## amorphous SiBCN with 8% H (modelled as Si28B24N54C8H10), one CH4 molecule, at one cell's lowest site, centred 2.42 Å from the nearest atom of the undisturbed glass, closest contact H to H 2.20 Å, at rest
r2SCAN+rVV10 results
remark: the glass is a bond-switching model; for the intact gas, which may also react with the glass
guest harm. vib. freq. (7th highest, glass fixed): 1320 cm-1
guest harm. vib. freq. (8th highest, glass fixed): 1310 cm-1
guest harm. vib. freq. (9th highest, glass fixed): 1310 cm-1
guest harm. vib. freq. (10th highest, glass fixed): 280 cm-1
guest harm. vib. freq. (11th highest, glass fixed): 180 cm-1
guest harm. vib. freq. (12th highest, glass fixed): 150 cm-1

## bare Rh(111) slab, surface Rh atom (bonded to 9 Rh, and to S of the adsorbate; 0.1 Å above the adsorbate-free surface's top heavy atom; one of 2 alike) beside reacted EtSH (split into C2H5S (on Rh) and H (on Rh)), coverage 1.01 per nm²
r2SCAN+rVV10 results
remark: other products may be lower
shortest Rh-Rh bond distance: 2.63 Å
maximum bond distance r$_{max}$(Rh–Rh): 2.81 Å
substrate–adsorbate bond distance d(Rh–S): 2.23 Å

## an O vacancy near the interface of SiO2 on Si0.75Ge0.25(110) strained to Si, 2.6 Å into the amorphous SiO2 from interface 2, at a site bonded to 2 Si, Fermi level at the VBM of Si0.75Ge0.25, against O2 molecules
HISS results
remark: one site in one model; not checked against measurements
E$_{form}$(q = 0): 5.41 eV

## otherwise H-saturated 2×1 Si$_{0.25}$Ge$_{0.75}$(001) surface, band of the antisymmetric Si-H stretch of SiH3 bonded to Si (4 modes per cell) at the reacting site after the step Si2H6(g) → SiH3* + SiH3* (at the two atoms of one dimer (bare Si and bare Si)), 2.5 nm² cell
r2SCAN+rVV10 results
remark: the product may have lower forms
intensity-weighted mean harmonic frequency: 2208 cm-1
Morse-corrected vibrational frequency: 2131 cm-1
harmonic wavenumber after deuteration (H → D): 1596 cm-1

## Mo(110)-(2×1) with 0.5 ML of O in threefold hollow sites, O atom (in OH; bonded to H, and to 3 Mo of the surface) of the adsorbed product of the step H2O → OH* + H* (H2O dissociates at a bond to H), coverage 0.89 per nm²
r2SCAN ΔSCF on r2SCAN+rVV10 geometries results
remark: not checked against measurements; the product may have lower forms
O 1s CLS relative to O coordinated to 2 H in an isolated H$_2$O molecule, with the pre-adsorption surface work function added: -2.69 eV
initial-state O 1s binding energy shift (vs. O bound to 2 H in gaseous H$_2$O, work function of the adsorbate-free surface added): 2.19 eV
relaxation contribution to the O 1s chemical shift relative to O bonded to 2 H in the free H$_2$O molecule, after addition of the adsorbate-free substrate's work function: -4.88 eV

## amorphous Ta$_2$O$_5$ surface with an OH density of 4.7 nm⁻², reaction [C2H5O]* + Ru(tmm)(CO)3 → [C2H5O]Ru(tmm)(CO)2* + CO (Ru(tmm)(CO)3 = tricarbonyl(trimethylenemethane)ruthenium) at a full inhibitor layer of ethanol (bound by EtOH + OH* → C2H5O* + H2O; 4.7 per nm²), less one molecule per cell,, 1.27 nm² cell, gas at 10 Pa
transition-state theory on optB88-vdW//r2SCAN+rVV10 results
remark: not checked against measurements; an unconfirmed saddle; one patch of a glass that a learned potential made; the slab has a lower form; with estimated vibrations
decadic logarithm of the rate coefficient in s⁻¹ for reaction out of the adsorbed state at 250 °C: -4.4

## hydrolysis of the Si–F bond in SiH$_2$(SiH$_3$)–F (a cluster model of halogen-etched silicon) in aqueous solution, 3 further explicit waters, in pure water, associative path
ωB97M-V/SMD//B3LYP-D4 results
remark: this method missed its lab check; no saddle was found, so a constrained structure stands in for it
ΔE‡_el (separated reactants → TS1, Si-O bond formation): -13.7 kJ/mol

## amorphous In-Ga-Zn-O (In:Ga:Zn = 2:1:1), Ga atom (bonded to 6 O; 3.95 Å from the defect) at an O vacancy holding two H (charge 0; as two H on metals; the missing O was bonded to 1 In, 1 Ga and 2 Zn; nearest metals In at 1.9 Å, Ga at 2.0 Å, Zn at 2.1 Å, Zn at 2.2 Å and Zn at 3.6 Å)
DFT-r2SCAN results
remark: such values missed their lab check; a learned potential made the glass
C_Q (e²qQ/h) of ⁷¹Ga: -15.3 MHz
electric-field-gradient (EFG) asymmetry η: 0.65

## dissociative electron attachment to gas-phase CFCl$_2$Br yielding F⁻ and CCl$_2$Br
B2GP-PLYP-D3(BJ)//ωB97X-D3(BJ) results
remark: not checked against measurements
thermochemical threshold at 0 K: 1.01 eV

## zinc-blende InP [F-43m], Pb on In's site, charge +1
DFT-r2SCAN results
direction-independent on-site spring constant k of lead: 9.4 eV/Å²

## amorphous InGaZnO4 (cooled at 3 K/ps), In atom (bonded to 6 O; 3.39 Å from the defect) at interstitial H (charge -1; as a hydroxyl; nearest metals In at 2.5 Å, Zn at 2.6 Å, In at 2.6 Å, Ga at 2.8 Å and Zn at 2.8 Å)
HSE06 on r2SCAN geometries results
remark: such values missed their lab check, which had only other elements; a learned potential made the glass; it may ionize in a larger cell; metals trap two of the electrons, and in HSE06 such forms are almost never as stable as charge +1; the sign means little, as η is near 1
¹¹⁵In NMR quadrupolar coupling parameter C_Q: -160 MHz

## polar orthorhombic (Pca21) HfO2 with Ni on 3.12% of the cation sites and compensating vacancies on 1.56% of the O sites, stress-free, one quasi-random Hf31NiO63 cell, lowest unconstrained path found for polarization reversal in 32 formula units
DFT (LDA) results
remark: not checked against measurements
ferroelectric switching barrier: 57.0 meV per formula unit